Simulation summary

r²SCAN gives the recoil ejection of Cl from the surface of initially bare Si(100), with buckled dimers (p(2×2)), then modified (added HCl: 1.7 per nm²) (kick along the outward normal to the Cl atom, which has 1 Cl-Si bond to the surface and is outermost, 1.18 nm² cell at 0 K) (remark: this method missed its lab check on differences between elements' cohesive energies) a vertical dissociation energy for removing a neutral chlorine atom at fixed geometry of 4.11 eV.